Calculated properties

Crystal  Space group  Functional  Result
CsBaCrCl6  P312  r²SCAN+U+rVV10  mean atoms-in-molecules (AIM) basin volume for Cs 39.4 Å^3; mean atoms-in-molecules (AIM) basin volume for Ba 28.1 Å^3; mean atoms-in-molecules (AIM) basin volume for Cr 9.2 Å^3; mean atoms-in-molecules (AIM) basin volume for Cl 34.4 Å^3
GaSb3Se6  Cmc21  r²SCAN+rVV10  mean atoms-in-molecules (AIM) basin volume for Ga 15.1 Å^3; mean atoms-in-molecules (AIM) basin volume for Sb 24.9 Å^3; mean atoms-in-molecules (AIM) basin volume for Se 33.1 Å^3
C13H14O7  C2/c  r²SCAN+rVV10  mean atoms-in-molecules (AIM) basin volume for C 9.6 Å^3; mean atoms-in-molecules (AIM) basin volume for H 3.5 Å^3; mean atoms-in-molecules (AIM) basin volume for O 16.5 Å^3
Pd6SnAs  P4/mmm  r2SCAN  mean atoms-in-molecules (AIM) basin volume for Pd 15.6 Å^3; mean atoms-in-molecules (AIM) basin volume for Sn 15.4 Å^3; mean atoms-in-molecules (AIM) basin volume for As 15.6 Å^3
LaMg2InSn  I4mm  r2SCAN  mean atoms-in-molecules (AIM) basin volume for La 27.1 Å^3; mean atoms-in-molecules (AIM) basin volume for Mg 8.2 Å^3; mean atoms-in-molecules (AIM) basin volume for In 44.4 Å^3; mean atoms-in-molecules (AIM) basin volume for Sn 45.2 Å^3
Mg3Ru2PdSn3  P-62m  r2SCAN  mean atoms-in-molecules (AIM) basin volume for Mg 5.7 Å^3; mean atoms-in-molecules (AIM) basin volume for Ru 23.1 Å^3; mean atoms-in-molecules (AIM) basin volume for Pd 26.6 Å^3; mean atoms-in-molecules (AIM) basin volume for Sn 23.1 Å^3
CsErP2O7  P21/c  r2SCAN  mean atoms-in-molecules (AIM) basin volume for Cs 36.8 Å^3; mean atoms-in-molecules (AIM) basin volume for Er 12.8 Å^3; mean atoms-in-molecules (AIM) basin volume for P 2.8 Å^3; mean atoms-in-molecules (AIM) basin volume for O 17.2 Å^3
PaUAs4  P4mm  r2SCAN  mean atoms-in-molecules (AIM) basin volume for Pa 19.8 Å^3; mean atoms-in-molecules (AIM) basin volume for U 20.1 Å^3; mean atoms-in-molecules (AIM) basin volume for As 23.0 Å^3